First-principles data

Task: estimate the DFT-PBEsol result for Sb substituting for Co in D019 WCo3 in P63/mmc (1 in 18).
Answer: substitution energy 1.87 eV

Task: estimate the PET-MAD-S 1.6 (machine-learned potential) result for Cd substituting for Al in GaAlPAs in Pmm2 (1 in 8).
Answer: substitution energy 1.45 eV